{"compound": "diamond cubic Si", "space_group": "Fd-3m", "system": "N on Si's site next to interstitial N, charge 0, C2 symmetry, local vibrational mode: the 3rd highest of 4, shared by the defect's N and N", "method": "r2SCAN", "proportion of the vibrational mode's kinetic energy carried by the other atom of the defect's N pair": 0.40, "mode kinetic energy fraction on one of the two defect N atoms": 0.35, "squared amplitude of the normalized mass-weighted eigenvector on a Si atom 1.77 Å from the defect N": 0.10, "higher of the kinetic energy distribution (KED) fractions for the 2 silicon atoms 1.79 Å from the defect's nitrogen": 0.04, "squared amplitude of the normalised mass-weighted eigenvector on a Si atom 1.79 Å from the defect N, smaller of 2 such values": 0.04, "higher of the kinetic energy distribution (KED) fractions for the 2 silicon atoms 1.82 Å from the defect's nitrogen": 0.03}
{"compound": "β-Si₃N₄", "system": "C-C pair (C_Si–C_Si), charge +1, Cs symmetry, local vibrational mode: the 2nd highest of 5", "method": "r2SCAN", "fraction of the mode's kinetic energy on the defect C atom that is closer to its nearest N": 0.60, "kinetic energy distribution (KED) fraction for the more strongly contributing of 2 N atoms located 1.41 Å from the defect C": 0.10, "KE(N)/KE(mode) for N at 1.41 Å from defect C (lower ratio of 2 such atoms)": 0.10, "modal KE fraction (N neighbour, 1.37 Å from defect C)": 0.04, "tilt of the oscillation direction away from the c-axis for the defect's carbon with the smaller separation from its nearest nitrogen [deg]": 1}
{"compound": "4H-SiC", "system": "B-H pair (B_Si–Hᵢ), 4H polytype, charge 0, C3v symmetry, local vibrational mode: the 3rd highest of 3, a bend or wag of H across its bond to C, 2-fold degenerate, in a phonon gap", "method": "r2SCAN", "mode kinetic energy fraction on the 3rd-largest contributor of 3 nearby Si atoms": 0.04}
{"compound": "monoclinic HfO₂", "space_group": "P2₁/c", "system": "N-N pair (Nᵢ–Nᵢ), charge +2, at a 3-fold site of O, C1 symmetry, local vibrational mode: the highest of 4, shared by the defect's N and N", "method": "r2SCAN", "proportion of the vibrational mode's kinetic energy carried by the other atom of the defect's N pair": 0.52, "mode kinetic energy fraction on one of the two defect N atoms": 0.47}
{"compound": "wurtzite GaN", "space_group": "P63mc", "system": "Sc on Ga's site next to interstitial H, charge -1, Cs symmetry, local vibrational mode: the 2nd highest of 4", "method": "r2SCAN", "fractional contribution of the defect's hydrogen atom to the kinetic energy of the mode": 0.96, "tilt of the defect H atom's oscillation direction away from the c-axis [deg]": 88}
{"compound": "α-quartz SiO₂", "space_group": "P3₂21", "system": "C-P pair (C_Si–P_Si), charge +1, C1 symmetry, local vibrational mode: the highest of 4", "method": "r2SCAN", "fractional contribution of the defect's carbon atom to the kinetic energy of the mode": 0.67, "modal KE fraction (O neighbour, 1.27 Å from defect C)": 0.20, "modal KE fraction (O neighbour, 1.28 Å from defect C)": 0.08, "tilt of the defect C atom's oscillation direction away from the c-axis [deg]": 53}
{"compound": "alpha-Al₂O₃", "system": "Be replacing Al (Be_Al), charge +1, C1 but nearly C3 symmetry, local vibrational mode: the highest of 2", "method": "r2SCAN", "remark": "may lie within the host's longitudinal optical band", "fractional contribution of the defect's beryllium atom to the kinetic energy of the mode": 0.58, "kinetic energy distribution (KED) fraction for the more strongly contributing of 2 O atoms located 1.59 Å from the defect Be": 0.11, "KE(O)/KE(mode) for O at 1.59 Å from defect Be (lower ratio of 2 such atoms)": 0.10, "tilt of the defect Be atom's oscillation direction away from the c-axis [deg]": 89}
{"compound": "InGaZnO₄", "space_group": "P2/m", "system": "Si replacing Ga (Si_Ga), Ga and Zn ordered in rows, charge +1, Cs symmetry, local vibrational mode: the 4th highest of 4", "method": "r2SCAN", "kinetic energy distribution (KED) fraction for the more strongly contributing of 2 O atoms located 1.66 Å from the defect Si": 0.28, "KE(O)/KE(mode) for O at 1.66 Å from defect Si (lower ratio of 2 such atoms)": 0.27, "fractional contribution of the defect's silicon atom to the kinetic energy of the mode": 0.22, "modal KE fraction (O neighbour, 1.64 Å from defect Si)": 0.09, "modal KE fraction (O neighbour, 1.68 Å from defect Si)": 0.07}
{"compound": "HfZrO₄", "space_group": "Pc", "system": "Ga-N pair (Ga_Hf–N_O), polar orthorhombic phase, Hf and Zr in alternate (001) planes, charge +2, at a 4-fold site of O, C1 symmetry, local vibrational mode: the only one", "method": "r2SCAN", "fractional contribution of the defect's nitrogen atom to the kinetic energy of the mode": 0.60, "modal KE fraction (O neighbour, 1.43 Å from defect N)": 0.26, "modal KE fraction (O neighbour, 1.47 Å from defect N)": 0.13}
{"compound": "β-Ga2O3", "space_group": "C2/m", "system": "Ge on Ga's site next to interstitial H, charge 0, at a 4-fold site of Ga, C1 symmetry, local vibrational mode: the highest of 3, mainly a stretch of Ge-H", "method": "r2SCAN", "fractional contribution of the defect's hydrogen atom to the kinetic energy of the mode": 0.98}